Calculated properties

At the r²SCAN+D3(BJ) level, Ga2 H6 Sr1 [R3m] shows a calculated band gap of 2.84 eV. At the LDA level, C2 I1 N1 O1 [P$\bar{1}$] (using the C$_2$BrNO cell parameters) shows a calculated E$_g$ (direct) of 1.014 eV. According to PBEsol, Lu2 Mo1 O6 [I$\bar{4}$2m] has a lowest Γ-point phonon frequency excluding acoustic modes (imaginary reported as negative) of 71.59 1/cm. According to HSE12s, N1 O1 P1 [Cc] (+3% biaxial strain parallel to (001), zero out-of-plane strain) has a calculated band gap of 6.85 eV.